Simulation summary

Q: What does DFT (PBE) give for ZnHgNiCr in P4mm, tetragonal (under 8 GPa)?
A: The magnetic moment per atom is 0.88 μB per atom.

Q: What does DFT (PBE) give for Mo<sub>4</sub>W<sub>2</sub>TaNb in R-3m, rhombohedral?
A: The DOS near E<sub>F</sub> (about ±0.2 eV) is 0.457 states/eV per atom.